DFT results

HSEsol gives Lu₂O₂IBr (space group No. 10) a ΔHf of -3.0 eV atom⁻¹.